When Cs3Cu2HgF9 in #5 is calculated with r²SCAN+U, the absolute local spin moment on Cu including SOC is 0.78 Bohr magnetons.
When Rb2RuI2Cl4 in #12 is calculated with r²SCAN+rVV10, the absolute local spin moment on Ru including SOC is 1.33 Bohr magnetons.
We ran r²SCAN+rVV10 on Ca2MnSb2 in #36 and found that its absolute local spin moment on Mn including SOC is 4.18 Bohr magnetons.
We ran r²SCAN+rVV10 on PtVSe4 in #8 and found that its absolute local spin moment on V including SOC is 1.22 Bohr magnetons and its total spin moment (SOC included) is 1.01 μB per formula unit.
When CaNpZrO6 in #163 is calculated with r²SCAN, the absolute local spin moment on Np including SOC is 0.93 Bohr magnetons and the total spin moment (SOC included) is 0.94 μB per formula unit.
When NaWBr6 in #15 is calculated with r²SCAN+U+rVV10, the absolute local spin moment on W including SOC is 0.73 Bohr magnetons.
We ran r²SCAN+U on Tl3FeF6 in #14 and found that its absolute local spin moment on Fe including SOC is 4.08 Bohr magnetons.
When PbBi2Fe2TiO9 in #35 is calculated with r²SCAN+U, the absolute local spin moment on Fe including SOC is 3.76 Bohr magnetons.
When U2Ru3Si5 in #15 is calculated with r²SCAN, the absolute local spin moment on U including SOC is 1.92 Bohr magnetons.
We ran r²SCAN+U+rVV10 on Fr2FeCl6 in #225 and found that its absolute local spin moment on Fe including SOC is 3.79 Bohr magnetons and its total spin moment (SOC included) is 4.00 μB per formula unit.
When FeNi2PtN in #123 is calculated with r²SCAN, the absolute local spin moment on Fe including SOC is 2.84 Bohr magnetons, the absolute local spin moment on Ni including SOC is 0.45 Bohr magnetons, the absolute local spin moment on Pt including SOC is 0.39 Bohr magnetons and the total spin moment (SOC included) is 4.27 μB per formula unit.
When MnSnTe4 in #10 is calculated with r²SCAN+rVV10, the absolute local spin moment on Mn including SOC is 3.68 Bohr magnetons, the absolute local spin moment on Te including SOC is 0.12 Bohr magnetons and the total spin moment (SOC included) is 3.06 μB per formula unit.
We ran r²SCAN on MnIr4CuGa2 in #123 and found that its absolute local spin moment on Mn including SOC is 3.60 Bohr magnetons.
We ran r²SCAN+rVV10 on KOsCl6 in #15 and found that its absolute local spin moment on Os including SOC is 1.56 Bohr magnetons.
We ran r²SCAN+rVV10 on Na2CeSnSe4 in P2/m and found that its absolute local spin moment on Ce including SOC is 0.78 Bohr magnetons and its total spin moment (SOC included) is 0.78 μB per formula unit.
When WMn3Pt12 in #123 is calculated with r²SCAN, the absolute local spin moment on W including SOC is 0.13 Bohr magnetons, the absolute local spin moment on Mn including SOC is 4.10 Bohr magnetons and the total spin moment (SOC included) is 14.30 μB per formula unit.
When Rh2PtGe in Cmcm is calculated with r²SCAN, the absolute local spin moment on Rh including SOC is 0.29 Bohr magnetons, the absolute local spin moment on Pt including SOC is 0.16 Bohr magnetons and the total spin moment (SOC included) is 0.72 μB per formula unit.
When K4ScNp3S8 in R-3m is calculated with r²SCAN+rVV10, the absolute local spin moment on Np including SOC is 3.49 Bohr magnetons and the total spin moment (SOC included) is 11.62 μB per formula unit.
We ran r²SCAN on LaYNpO6 in #163 and found that its absolute local spin moment on Np including SOC is 0.94 Bohr magnetons and its total spin moment (SOC included) is 0.94 μB per formula unit.
When Hf4Mn3Ni in #10 is calculated with r²SCAN, the absolute local spin moment on Ni including SOC is 0.51 Bohr magnetons.
We ran r²SCAN on CsPu3F10 in Cm and found that its absolute local spin moment on Pu including SOC is 4.24 Bohr magnetons.
We ran r²SCAN on WFe2Ir in #119 and found that its absolute local spin moment on W including SOC is 0.45 Bohr magnetons and its total spin moment (SOC included) is 4.36 μB per formula unit.
We ran r²SCAN on EuSbF8 in #11 and found that its absolute local spin moment on Eu including SOC is 5.86 Bohr magnetons and its total spin moment (SOC included) is 5.98 μB per formula unit.
We ran r²SCAN on HfMn4P2 in #136 and found that its absolute local spin moment on Mn including SOC is 2.28 Bohr magnetons.